## AgCd2AlSe4 (Cm)
DFT-r2SCAN results
heat of formation: -0.69 eV/atom

## V2MoSn (Ama2)
DFT-r2SCAN results
heat of formation: -0.12 eV/atom